At the HISS level, a Ge dangling bond (backed by three Ge) near the interface of GeO2 on Ge(111) (0.8 Å into the Ge from interface 2) (remark: one site in one model; one charge is only metastable; the same calculation in HSE06 failed its lab check on Si and SiC) shows a Fermi energy relative to the Ge VBM at which charge states +1 and 0 are equally stable of -0.10 eV. According to DFT-r2SCAN, H interstitial near the HfO$_{2}$–Ge(001) interface (upper (001) Ge/HfO$_{2}$ face, interface 1, 7.0 Å into Ge, bonded to 2 Ge (charge +1) or 1 Ge (charge -1)) (remark: one site in one model; one charge is only metastable; the same calculation in HSE06 missed its lab check) has a Fermi energy relative to the Ge VBM at which charge states +1 and 0 are equally stable of 0.27 eV.